{"compound": "RbSnSe₂S", "space_group": "P1̄", "system": "P_Se (5-fold site), 1 in 12", "method": "r²SCAN", "lattice parameter a [Å]": 6.954, "b-axis lattice constant [Å]": 7.109, "cell length c [Å]": 7.938, "average distance from the impurity site to the 2 nearest atoms [Å]": 2.385, "relative change in mean atomic volume [%]": -1.575}
{"compound": "SrCoGa₅", "space_group": "P4/mmm", "system": "La_Sr, 1 in 4", "method": "r²SCAN", "lattice parameter a [Å]": 4.293, "cell length c [Å]": 7.000, "average distance from the impurity site to the 12 nearest atoms [Å]": 3.085, "relative change in mean atomic volume [%]": -0.014}